First-principles data

1. In3NiMg3Ge2 in P31m, No. 157: r2SCAN a-axis lattice constant 7.200 Å, c lattice constant 3.955 Å
2. VNb2Ta3As3P3 in C2, No. 5: r2SCAN a-axis lattice constant 4.763 Å, unit-cell parameter b 11.50 Å, c lattice constant 7.521 Å, interaxial angle β in the conventional cell 108.4 degrees